DFT results

crystal & space group & functional & remark & average Mo-site bond length (first coordination sphere) [Å] \\
\hline
Mo3PtS4Te4 & P2/m & r2SCAN+rVV10 & doubtful: the result may have an error that comes from the set-up or the analysis & 2.645 \\
SnMo2S4Te2 & Cm & r2SCAN+rVV10 & - & 2.575 \\
molybdenum nitride Mo4N3 & C2/m & r²SCAN & - & 2.183 \\